We ran HSE on Ag4Cd2Si2SeSTe6 [P1] and found that its density is 5.553 g/cm³, its mean distance to the nearest neighbour is 2.500 Å, its lattice constant a is 7.553 Å, its lattice constant b is 7.561 Å, its lattice constant c is 8.763 Å and its mean distance from S to its nearest neighbour is 2.106 Å.
We ran HISS on Ti2FeIr2PdZn2 [P-4m2, #115] and found that its density of states within about 0.4 eV of the Fermi level is 0.154 states/eV per atom.
When a Zn substitutional on Sn (ZnSn) in U2Ru2Sn [P4/mbm, #127] (1 in 6) is calculated with PET-OMat-S (machine-learned potential), the substitution energy is 0.65 eV.
We ran HSE on the (100) surface of Ti2VC3 [I4/mmm] (4.5 Å film) and found that its calculated band gap is 0.00 eV.
When the neutral Ga vacancy (VGa) in Sc3GaN4 [C2/m, #12] (32-atom cell) is calculated with DFT-LDA (remark: doubtful), the net spin moment of the cell is 0.000 μB and the largest spin moment on one atom is 0.000 μB.
We ran r2SCAN+SOC on Ru5Ir4 [I4/mmm] (remark: doubtful: it includes the strain energy of another functional's geometry) and found that its formation energy is -0.02 eV per atom.
We ran GGA-PBEsol on a Sn substitutional on Sb (SnSb) in La2YSb2 [P4/mbm, #127] (1 in 16) and found that its substitution energy is 0.62 eV.
When Nb substituting for Ta in wolframite InTaO4 [P2/c] (1 in 4) is calculated with GGA-PBEsol, the substitution energy is 0.65 eV.
When a neutral Co-on-Ge antisite (CoGe) in Zr3Co4Ge2Si2 [Immm, #71] (33-atom cell, from the pure elements) is calculated with HSE (remark: doubtful: it includes the strain energy of another functional's geometry), the formation energy is 3.02 eV.
We ran HSE06+D3(BJ) on NbTeSe [Cm, #8] and found that its calculated band gap is 0.00 eV.
When a Zn substitutional on Ag (ZnAg) in Mg2NiAg [P4/mmm, #123] (1 in 8) is calculated with GGA-PBEsol, the density of states within about 0.4 eV of the Fermi level is 0.419 states/eV per atom.
When a Zn substitutional on Li (ZnLi) (site 3 of 3) in Li2NbO3 [C2/m, #12] (1 in 12) is calculated with r²SCAN, the lattice constant a is 5.227 Å, the lattice constant b is 8.811 Å, the lattice constant c is 5.229 Å, the mean distance from the doped site to its 6 nearest neighbours is 2.119 Å and the change in volume per atom is 0.401 %.
We ran HSE on the Mg3Ni2In2(11-20) surface [R-3m, #166] (11.2 Å film) and found that its work function is 4.19 eV.
When Au6InSn3 [Cmc21, #36] is calculated with GGA-PBEsol, the density of states within about 0.4 eV of the Fermi level is 0.370 states/eV per atom.
We ran GGA-PBEsol on the Cd2SnS2Se(11-20) surface [P3m1, #156] (4.0 Å film) and found that its electron affinity is 3.48 eV.
When the neutral Mo vacancy (VMo) in Ta2W2MoN5 [P-6m2, #187] (40-atom cell) is calculated with HSE, the density of states within about 0.4 eV of the Fermi level is 0.229 states/eV per atom.
We ran mBEEF on Y2Si3 [C2/m, #12] and found that its density of states within about 0.4 eV of the Fermi level is 0.272 states/eV per atom.
We ran DFT-LDA on Heusler FeCo2Ge and found that its density of states within about 0.4 eV of the Fermi level is 1.117 states/eV per atom, its spin polarisation near the Fermi level is -66.38 % and its largest spin moment on one atom is 2.903 μB.
When the MgYRh(010) surface [Pnma, #62] (8.1 Å film) is calculated with r2SCAN+SOC, the surface energy is 1.25 J/m².
When RhPtCu4 [P4/mmm, #123] is calculated with GGA-PBEsol, the density of states within about 0.2 eV of the Fermi level is 0.764 states/eV per atom.
When a Ru substitutional on Sb (RuSb) in enargite-type Cu3SbS4 (1 in 4) is calculated with HSE, the density of states within about 0.4 eV of the Fermi level is 0.189 states/eV per atom.
We ran SevenNet-l3i5 (machine-learned potential) on Na2LiCoH6 [Fm-3m, #225] and found that its lowest optical phonon at the zone centre (negative if imaginary) is 169.3 cm⁻¹.
When Sm2Mo2C3 [C2/m, #12] is calculated with r²SCAN (remark: doubtful: it includes the strain energy of another functional's geometry), the formation energy is -0.28 eV per atom.
We ran GGA-PBEsol on the SnGe2(100) surface [C2/m, #12] (9.0 Å film, hydrogen-capped) and found that its calculated smallest direct gap is 0.674 eV.